Simulation summary

When randomly placed Mo atoms on Al sites in Al (Fm$\bar{3}$m) (defect-to-lattice-site ratio 2.9:100) is calculated with PBEsol, the shortest Mo–Mo distance is 2.87 Å, the closest Mo···Al contact is 2.66 Å and the shortest Al–Al distance is 2.66 Å.